ωB97M-V//ωB97X-D3(BJ) predicts that gaseous La(CF3)2 (name: bis(trifluoromethyl)lanthanum) has a La 5d character of the orbital vacated on vertical ionization of 52 %, a La 6s character of the orbital vacated on vertical ionization of 40 %, a fraction of the orbital vacated by vertical ionization not spanned by the occupied free-atom shells of 8 % and a r_rms (ionized orbital, vertical ionization) of 2.1 Å.